{"compound": "gaseous SiMe2(OH)2", "method": "PBE0-D3(BJ)", "d(Si-C), centre to ligand [Å]": 1.856, "d(Si-O), centre to ligand [Å]": 1.652, "intrinsic atomic orbital charge on the central Si [e]": 1.56, "Bader charge of the central Si atom [e]": 3.07}
{"compound": "orthorhombic silicon carbodiimide nitride", "space_group": "#41", "system": "arsenic substitutional on silicon, each chemical potential set to the energy per atom of the pure element", "method": "rev-vdW-DF2 with HSE06 band edges", "remark": "not checked against measurements", "formation energy (EF = Eg/2) [eV]": 4.47, "most stable charge state with the Fermi level at midgap [e]": -1}
{"compound": "amorphous Si₃N₄ surface with 4.3 NH₂ nm⁻² and 4.3 NH nm⁻²", "system": "reaction N-H* + Mo(NtBu)2(NMe2)2 → N-Mo(NtBu)2(NMe2)* + HNMe2 (Mo(NtBu)2(NMe2)2 = bis(tert-butylimido)bis(dimethylamido)molybdenum) at a full inhibitor layer of acetylacetone (enol) (bound by Hacac + NH2* → C5H7O2* + NH3; 3.4 per nm²), 1.16 nm² periodic slab, gas held at 10 Pa", "method": "transition-state theory on HSE06-D3(BJ)//r2SCAN+rVV10", "remark": "not checked against measurements; crowded by its periodic images; from a constrained structure, not a true saddle; its edge-sharing tetrahedra may be unusually reactive; one patch of a glass that a learned potential made; the final products' energy is unknown; the slab has a lower form; with estimated vibrations", "common logarithm of the net per-site reaction rate in s⁻¹ at 150 °C, competition from other reactions ignored": -85.7, "common logarithm of the net per-site reaction rate in s⁻¹ at 250 °C, competition from other reactions ignored": -70.3, "common logarithm of the net per-site reaction rate in s⁻¹ at 350 °C, competition from other reactions ignored": -59.8}
{"compound": "gaseous ZrCl2(OiPr)⁻", "system": "singlet, anion of: dichloro(isopropoxo)zirconium", "method": "ωB97X-D3(BJ)", "centre-to-ligand Zr–Cl distance [Å]": 2.413, "r(Zr-O) [Å]": 1.926, "∠Cl–Zr–Cl [°]": 127, "Cl-Zr-O bond angle (min.) [°]": 116, "largest Cl–Zr–O bond angle [°]": 117}
{"compound": "SiMe3(OH) adsorbed on Ru(0001), with a quarter layer of O in hcp hollows (2×2)", "system": "molecularly adsorbed at 0.99 per nm²", "method": "r2SCAN+rVV10", "remark": "not checked against measurements", "ΔE_ads (negative means binding) [eV]": -1.33}
{"compound": "wurtzite GaN(0001) capacitor with shorted CoAl(110) electrodes", "system": "8 cation planes thick, CsCl-type CoAl strained to fit the film, abrupt single-domain model, at the interface that the polarization points toward", "method": "r2SCAN+rVV10", "remark": "not checked against measurements", "interface distance d from the film's terminal cations to the electrode's first atomic layer [Å]": 2.37, "electrode rumpling (first atomic layer) [Å]": 0.14, "areal Bader charge density of the nearer half of the electrode [e/nm²]": -0.66, "mean Bader charge q_Bader of the film's outermost N [e]": -1.58, "max. height of film N above the film's terminating cation layer [Å]": -0.68}
{"compound": "bare (111)-oriented copper surface", "system": "Cl atom (bonded to Mo, and to 2 Cu of the surface; one of 2 alike) of intact adsorbed MoCl5, areal coverage of 1.14 per square nanometer", "method": "RPBE ΔSCF on r2SCAN+rVV10 geometries", "remark": "not checked against measurements; may include a change of magnetic state", "Cl 2p3/2 binding energy shift relative to Cl bonded to H in gas-phase HCl (work function of the adsorbate-free surface added) [eV]": -4.26}
{"compound": "amorphous SiO₂ with 4.1 OH/nm²", "system": "bis(tert-butylimido)bis(dimethylamido)molybdenum adsorbed on a full inhibitor layer of bis(dimethylamino)dimethylsilane (bound by SiMe2(NMe2)2 + H* → SiC4H12N* + C2H7N; 2.1 per nm²), 1.45 nm² periodic slab, gas held at 10 Pa", "method": "transition-state theory on r2SCAN+rVV10", "remark": "not checked against measurements; one patch of a glass that a learned potential made; the slab has a lower form; with estimated vibrations", "log10 of the equilibrium site occupancy (fraction of sites) by the intact molecule at 250 °C, neglecting reactions": -9.1}
{"compound": "isolated Ge⁰–Y⁰ atom pair", "system": "spin treatment: unrestricted, state: lowest found", "method": "scalar-relativistic r2SCAN", "net number of unpaired spins at a separation of 0.8 Å": 1, "net number of unpaired spins at a separation of 0.9 Å": 1, "net number of unpaired spins at a separation of 1 Å": 1, "net number of unpaired spins at a separation of 1.1 Å": 1, "net number of unpaired spins at a separation of 1.2 Å": 1, "net number of unpaired spins at a separation of 1.3 Å": 1}
{"compound": "bare GaAs(111)B-(2×2)", "system": "neutral Sb atom on As's site, 1.66 nm² simulation cell", "method": "r2SCAN+rVV10", "mean length of the Sb atom's bonds to the host (in an adatom's place) [Å]": 2.66, "mean length of the Sb atom's bonds to the host (in the top atomic layer (a site that bears an adatom)) [Å]": 2.63, "mean length of the Sb atom's bonds to the host (in the top atomic layer (a threefold site)) [Å]": 2.60, "d_mean of the Sb–host bonds, Sb in the 3rd atomic layer [Å]": 2.60, "mean length of the Sb atom's bonds to the host (in the fifth atomic layer) [Å]": 2.59}
{"compound": "cubic elemental rhodium", "space_group": "#225", "system": "interstitial nitrogen atom at the 1/2⟨110⟩ edge dislocation, Burgers vector b = 1/2⟨110⟩, ξ = ⟨112⟩, glide on (111), linear defect density of 1 per 9.3 Å", "method": "DFT (PBEsol)", "bulk value of the shortest N bond length [Å]": 1.99, "net charge on the nitrogen atom from Löwdin population analysis, in the bulk [e]": -0.58}
{"compound": "reactant complex of the gas-phase oxidative addition Ir(C2H4)Cp + HCl → IrH(C2H4)CpCl", "system": "spin multiplicity 1", "method": "ωB97X-D3(BJ)", "d(Cl–H) for the bond broken by the reaction [Å]": 1.29, "MBO of the Cl–H bond that breaks in the reaction": 0.93, "distance between the Ir and Cl atoms that become bonded in the reaction [Å]": 2.41, "iridium-chlorine bond order from Mayer analysis for the bond that the reaction forms": 0.44, "distance between the Ir and H atoms that become bonded in the reaction [Å]": 3.02, "iridium-hydrogen bond order from Mayer analysis for the bond that the reaction forms": 0.00}
{"compound": "the gas-phase dissociative ionization e⁻ + CHF2CN → CHF2 + CN⁺ + 2 e⁻", "system": "parent molecule: difluoroacetonitrile", "method": "ωB97M-V//ωB97X-D3(BJ)", "Eth (thermochemical, 0 K) [eV]": 18.91}
{"compound": "diamond cubic elemental silicon", "system": "sulfur substitutional, net charge: +1, unpaired electrons: 1, free-carrier scattering omitted", "method": "r2SCAN + T-matrix and Boltzmann transport", "remark": "this method missed its lab check on dopants that give free carriers; leaves out scattering by the defect's spin or reorientation", "number density of defects degrading the 300 K lattice thermal conductivity by 10% [cm⁻³]": 2.1e+18, "number density of defects degrading the 300 K lattice thermal conductivity by 50% [cm⁻³]": 4.5e+19}
{"compound": "amorphous oxide with a metal composition of In:Ga:Zn = 3:2:1", "system": "Ga atom (bonded to 4 O; 2.40 Å from the defect) at interstitial H (charge +1; as a hydroxyl; nearest metals Ga at 2.4 Å, Ga at 2.7 Å, In at 2.8 Å, Ga at 3.1 Å and Ga at 3.4 Å)", "method": "DFT (r2SCAN)", "remark": "such values missed their lab check; a learned potential made the glass; the sign means little, as η is near 1", "C_Q(⁷¹Ga) [MHz]": -19.7, "EFG tensor asymmetry": 0.99}
{"compound": "single Cu atom adsorbed on Ta(110) at a biaxial strain of −3%", "method": "transition-state theory on PBEsol with r2SCAN+rVV10's prefactor", "remark": "not checked against measurements", "site-to-site jump frequency per path along the easiest direction at 25 °C [s⁻¹]": 6.5e+06, "site-to-site jump frequency per path along the easiest direction at 100 °C [s⁻¹]": 7.6e+07, "site-to-site jump frequency per path along the easiest direction at 250 °C [s⁻¹]": 1.2e+09, "site-to-site jump frequency per path along the easiest direction at 400 °C [s⁻¹]": 5.9e+09}
{"compound": "N substituting for O, with F added, near the a-Al₂O₃/a-InGaZnO₄ interface", "system": "6.5 Å into the a-InGaZnO₄ from interface 1", "method": "TASK", "remark": "one site in one model; includes a wider rearrangement of the stack; an unsure charge correction; its depth differs with its charge; the same calculation in HSE06 missed its lab check", "Fermi level above the amorphous InGaZnO₄ VBM at which charge states +4 and 0 have equal formation energy [eV]": 1.44, "Fermi level above the amorphous InGaZnO₄ VBM at which charge states +4 and -2 have equal formation energy [eV]": 1.40}
{"compound": "W(CO)₆ on the hydroxylated (0001) surface of hexagonal La₂O₃ carrying 10.0 OH groups per nm²", "system": "molecularly adsorbed at 0.83 per nm²", "method": "rev-vdW-DF2//r2SCAN+rVV10", "remark": "not checked against measurements; one of several forms of this termination; the surface is metastable, as it has a lower form; a bond of the surface opens", "ΔE_ads (negative means binding) [eV]": -1.24}
{"compound": "free-standing (1̄11) slab of monoclinic (P21/c) HfO₂ with 6 cation layers", "system": "bare, doped with 1 N for O and 1 F for O per 44 Å² cell, dopants in the second cation layer", "method": "PBEsol on r2SCAN+rVV10 geometries", "remark": "the same calculation in r2SCAN+rVV10 missed its lab check", "dopant segregation energy ΔE_seg from the middle of the film (negative when favoured) [eV per N]": -0.121}
{"compound": "As(NH₂)(g) dissociating to As(g) and NH₂(g)", "method": "ωB97M-V//ωB97X-D3(BJ)", "remark": "not checked against measurements; a ground state's spin is unsure", "bond strength (BDE, 0 K) [eV]": 2.64}
{"compound": "amorphous oxide with a metal composition of In:Ga:Zn = 10:1:1", "system": "O atom (bonded to 4 In; to 3 In without the defect; 3.87 Å from the defect) at an O vacancy (charge +2; the missing O was bonded to 2 In and 1 Zn; nearest metals In at 2.1 Å, Zn at 2.2 Å, In at 2.6 Å, In at 3.3 Å and In at 3.4 Å)", "method": "DFT (r2SCAN)", "remark": "such values missed their lab check; a learned potential made the glass", "C_Q(¹⁷O) [MHz]": 3.82, "EFG tensor asymmetry": 0.64}
{"compound": "InGaZnO₄ (amorphous)", "system": "Zn atom (bonded to 4 O at 1.94 to 2.02 Å), no defects, quench #7", "method": "DFT (r2SCAN)", "remark": "such values missed their lab check; a learned potential made the glass", "C_Q (e²qQ/h) of ⁶⁷Zn [MHz]": -11.0, "EFG tensor asymmetry": 0.68}
{"compound": "amorphous In-Ga oxide (In:Ga = 3:1)", "system": "O atom (bonded to 2 In and 1 Ga at 2.03 to 2.08 Å), defect-free, quenched sample 4", "method": "HSE06 on r2SCAN geometries", "remark": "such values missed their lab check; a learned potential made the glass", "C_Q(¹⁷O) [MHz]": 5.40}
{"compound": "surface step MoO(CH₃)Cl₃* + H* → MoOCl₃* + CH₄* on the (111) face of molybdenum", "method": "RPBE//rev-vdW-DF2", "remark": "only an estimate, as no saddle converged; a reactant or product has no intact minimum; further bonds break past the saddle", "Ea relative to separately adsorbed reactants [eV]": 0.53}